Computed values

Compound, Case, Functional, Remark, Transition level above valence band of Si (+1/-2) [eV]
O vacancy with 2 N in place of 2 O beside it near the interface of Al2O3 on Si(001), 0.2 Å deep in a-Al2O3 from interface 1 (top (001) surface of Si), TASK, one site in one model; includes a wider rearrangement of the stack; its rebonding leaves an atom further out short of a bond; the same calculation in HSE06 missed its lab check, 0.06